Simulation summary

compound & system & method & remark & result \\
\hline
F on O's site in amorphous InGaZnO4 & at an O site originally bonded to Ga at 1.88 Å, Zn at 2.06 Å, Ga at 2.15 Å, In at 2.18 Å, Fermi level at the conduction band minimum, against ½F2 and ½O2 & DD-PBE0 & a learned potential made the glass; not checked against measurements; one site in one model; may include the glass's own relaxation & formation energy (charge +1) -1.01 eV; formation energy (charge -1) 0.42 eV \\
non-crystalline SiO$_2$ with 4.1 surface OH groups per square nanometer & reaction O-H* + RuCp2 → O-Ru(C5H5)* + CpH (RuCp2 = bis(cyclopentadienyl)ruthenium) at a full inhibitor layer of trimethoxy(propyl)silane (bound by Si(nPr)(OMe)3 + H* → SiC5H13O2* + CH4O; 2.8 per nm²), less one molecule per cell,, 1.45 nm² surface unit cell, gas-phase pressure of 10 Pa & transition-state theory on optB88-vdW//r2SCAN+rVV10 & not checked against measurements; one patch of a glass that a learned potential made; the slab has a lower form; with estimated vibrations & log10 of the net rate per site in s⁻¹, ignoring competing reactions (150 °C) -18.4; log10 of the net rate per site in s⁻¹, ignoring competing reactions (250 °C) -15.0; log10 of the net rate per site in s⁻¹, ignoring competing reactions (350 °C) -12.7 \\